DFT results

With r²SCAN+D3(BJ), we obtain for CaS3 in P-42_1m a formation energy of -1.2 eV per atom.
With r²SCAN, we obtain for CuAu-type MnRh a formation energy of -0.4 eV per atom.
With PET-OMat-S (machine-learned potential), we obtain for ScRhCu2 in I4/mmm a formation energy of -0.4 eV per atom.
With GGA-PBEsol, we obtain for BaAs3 in C2/m a formation energy of -0.6 eV per atom.
Calculations on ZnSbTe in Pmn21 with AM05 yield a formation energy of 0.0 eV per atom.
Calculations on Sr2RuAlO6 in Fm-3m with GGA-PBEsol (remark: not the ground state) yield a formation energy of -2.4 eV per atom.
Calculations on TiPtNiZn in I-4m2 with SevenNet-0 (machine-learned potential) (remark: doubtful: it relaxed to a cell whose proportions differ from the given one's by over 8%) yield a formation energy of -0.6 eV per atom.
With r²SCAN+SOC, we obtain for Pb4SSe3 in Pmmm a formation energy of -0.6 eV per atom.
With TPSS, we obtain for AlSc4Zr in P4/mmm (remark: doubtful: it includes the strain energy of another functional's geometry) a formation energy of -0.1 eV per atom.
Calculations on MgZrRhAl in F-43m with RPA@r²SCAN yield a formation energy of -0.6 eV per atom.
Calculations on WRu3 in Pmm2 with HSE (remark: doubtful: it includes the strain energy of another functional's geometry) yield a formation energy of 0.0 eV per atom.
With WC, we obtain for LaLuTa2O8 in C2 (remark: doubtful: it includes the strain energy of another functional's geometry) a formation energy of -3.3 eV per atom.
Calculations on ZrCuIn in P6_3mc with DFT-LDA yield a formation energy of -0.3 eV per atom.
With PET-OMat-S (machine-learned potential), we obtain for SbInS3 in R3c a formation energy of -0.4 eV per atom.
With rVV10, we obtain for K2CaMgAs2 in P-4m2 a formation energy of -0.8 eV per atom.
With GGA-PBEsol, we obtain for YZn2Ge in Amm2 a formation energy of -0.4 eV per atom.